formula  system  functional  average first-shell bond length of Sc [Å]
t-Hf0.5Zr0.5O2 (space group P42/nmc) co-doped with 3.12% Al and 3.12% Sc on cation sites plus 1.56% compensating V_O per O site  zero pressure, one Hf15Zr15AlScO63 SQS  r2SCAN+rVV10  2.162